samarium nickel germanide (SmNiGe) (No. 129) was studied in r²SCAN+U, where its energy of the trivalent state above the divalent one equals -0.68 eV per ion and its shrinkage in volume from the divalent to the trivalent state equals 8.3 %.